Computed values

compound; space group; functional; zz component of the Cr electric-field-gradient tensor in its principal axis system [×10²¹ V/m²]; EFG asymmetry parameter η at the Cr site; Cr quadrupolar coupling constant C_Q (absolute value) [MHz]; highest-frequency Cr NQR line [MHz]; zz component of the Ti electric-field-gradient tensor in its principal axis system [×10²¹ V/m²]; EFG asymmetry parameter η at the Ti site
trigonal CrTiAsO₆; P3̄1c; r2SCAN+U; -0.113; 0.08; 0.410; 0.205; 3.30; 0.00